First-principles data

| Compound | Case | Theory | Remark | Result |
|---|---|---|---|---|
| defective CaTiO3 in the perovskite structure with 1 O vacancy and 1 Ti-site Mg per 8 f.u. | minimum-energy configuration among those sampled, fully optimized, P1 symmetry, a ≤ b ≤ c in pseudocubic notation | PBEsol on r²SCAN+rVV10 geometries | not checked against measurements | site-averaged aa component of the Ca Born effective charge tensor 2.37 e; mean Born charge of calcium in the b direction 2.54 e; average Born effective charge of Ca along the c axis 2.39 e; site-averaged aa component of the Ti Born effective charge tensor 6.40 e; mean Born charge of titanium in the b direction 6.15 e; average Born effective charge of Ti along the c axis 6.34 e |
| CaTiO3 perovskite | (110)-oriented film under 0% biaxial strain, space group P-1, pseudocubic setting with a ≤ b | PBEsol on r²SCAN+rVV10 geometries | not checked against measurements | site-averaged aa component of the Ca Born effective charge tensor 2.42 e; mean Born charge of calcium in the b direction 2.45 e; average Born effective charge of Ca along the c axis 2.45 e; site-averaged aa component of the Ti Born effective charge tensor 7.01 e; mean Born charge of titanium in the b direction 6.97 e; average Born effective charge of Ti along the c axis 6.98 e |
| Ruddlesden-Popper-type Ca2TiO4 | stress-free, space group Pbca, the ideal Ruddlesden-Popper cell's axes a ≤ b | PBEsol on r²SCAN+rVV10 geometries | not checked against measurements | site-averaged aa component of the Ca Born effective charge tensor 2.32 e; mean Born charge of calcium in the b direction 2.32 e; average Born effective charge of Ca along the c axis 2.68 e; site-averaged aa component of the Ti Born effective charge tensor 6.83 e; mean Born charge of titanium in the b direction 6.83 e; average Born effective charge of Ti along the c axis 5.21 e |
| perovskite CaTiO3 with 1 Al for Ti and 1 F for O in 8 formula units | lowest arrangement found, stress-free, space group P1, pseudocubic axes a ≤ b ≤ c | PBEsol on r²SCAN+rVV10 geometries | not checked against measurements | site-averaged aa component of the Ca Born effective charge tensor 2.41 e; mean Born charge of calcium in the b direction 2.44 e; average Born effective charge of Ca along the c axis 2.50 e; site-averaged aa component of the Ti Born effective charge tensor 6.66 e; mean Born charge of titanium in the b direction 6.65 e; average Born effective charge of Ti along the c axis 6.44 e |
| CaZrO3 perovskite | (111)-oriented film under 0% biaxial strain, space group P21/c, pseudocubic setting with a ≤ b ≤ c | PBEsol on r²SCAN+rVV10 geometries | not checked against measurements | site-averaged aa component of the Ca Born effective charge tensor 2.35 e; mean Born charge of calcium in the b direction 2.45 e; average Born effective charge of Ca along the c axis 2.45 e; site-averaged aa component of the Zr Born effective charge tensor 5.75 e; mean Born charge of zirconium in the b direction 5.84 e; average Born effective charge of Zr along the c axis 5.84 e |
| perovskite-phase CaTiO3 with 1 yttrium and 1 niobium co-substituted for titanium in every 8 formula units | minimum-energy configuration among those sampled, fully optimized, P1 symmetry, a ≤ b ≤ c in pseudocubic notation | PBEsol on r²SCAN+rVV10 geometries | not checked against measurements | site-averaged aa component of the Ca Born effective charge tensor 2.45 e; mean Born charge of calcium in the b direction 2.44 e; average Born effective charge of Ca along the c axis 2.45 e; site-averaged aa component of the Ti Born effective charge tensor 6.34 e; mean Born charge of titanium in the b direction 6.27 e; average Born effective charge of Ti along the c axis 6.12 e |
| Ruddlesden-Popper Ca3Ti2O7 | (001) film at -2% biaxial strain, space group Cmc21, the ideal Ruddlesden-Popper cell's axes a ≤ b | PBEsol on r²SCAN+rVV10 geometries | not checked against measurements | site-averaged aa component of the Ca Born effective charge tensor 2.37 e; mean Born charge of calcium in the b direction 2.37 e; average Born effective charge of Ca along the c axis 2.67 e; site-averaged aa component of the Ti Born effective charge tensor 6.97 e; mean Born charge of titanium in the b direction 6.97 e; average Born effective charge of Ti along the c axis 5.68 e |
| CaGeO3 perovskite | relaxed to zero stress, Pnma symmetry, referred to the pseudocubic cell with a ≤ b ≤ c | PBEsol on r²SCAN+rVV10 geometries | not checked against measurements | site-averaged aa component of the Ca Born effective charge tensor 2.47 e; mean Born charge of calcium in the b direction 2.51 e; average Born effective charge of Ca along the c axis 2.51 e; site-averaged aa component of the Ge Born effective charge tensor 4.35 e; mean Born charge of germanium in the b direction 4.34 e; average Born effective charge of Ge along the c axis 4.34 e |
| perovskite CaTiO3 with 4 Zr for Ti in 8 formula units | one quasi-random cell, stress-free, space group P1, pseudocubic axes a ≤ b ≤ c | PBEsol on r²SCAN+rVV10 geometries | not checked against measurements | site-averaged aa component of the Ca Born effective charge tensor 2.39 e; mean Born charge of calcium in the b direction 2.43 e; average Born effective charge of Ca along the c axis 2.47 e; site-averaged aa component of the Ti Born effective charge tensor 5.88 e; mean Born charge of titanium in the b direction 5.97 e; average Born effective charge of Ti along the c axis 5.89 e |
| Ruddlesden-Popper-type Ca3Hf2O7 | (001) film at +2% biaxial strain, space group Cmc21, the ideal Ruddlesden-Popper cell's axes a ≤ b | PBEsol on r²SCAN+rVV10 geometries | not checked against measurements | site-averaged aa component of the Ca Born effective charge tensor 2.37 e; mean Born charge of calcium in the b direction 2.37 e; average Born effective charge of Ca along the c axis 2.47 e; site-averaged aa component of the Hf Born effective charge tensor 5.52 e; mean Born charge of hafnium in the b direction 5.52 e; average Born effective charge of Hf along the c axis 5.11 e |
| Ruddlesden-Popper-type Ca3Sn2O7 | cell and ions fully relaxed at 0 GPa, Cmc2₁, Ruddlesden-Popper prototype axes ordered a ≤ b | PBEsol on r²SCAN+rVV10 geometries | not checked against measurements | site-averaged aa component of the Ca Born effective charge tensor 2.37 e; mean Born charge of calcium in the b direction 2.37 e; average Born effective charge of Ca along the c axis 2.47 e; site-averaged aa component of the Sn Born effective charge tensor 4.23 e; mean Born charge of tin in the b direction 4.23 e; average Born effective charge of Sn along the c axis 3.80 e |
| CaTiO3 perovskite | (110) film clamped to the lattice of SrRuO3, space group Pna21, pseudocubic axes a ≤ b | PBEsol on r²SCAN+rVV10 geometries | not checked against measurements | site-averaged aa component of the Ca Born effective charge tensor 2.44 e; mean Born charge of calcium in the b direction 2.44 e; average Born effective charge of Ca along the c axis 2.47 e; site-averaged aa component of the Ti Born effective charge tensor 6.78 e; mean Born charge of titanium in the b direction 6.78 e; average Born effective charge of Ti along the c axis 6.03 e |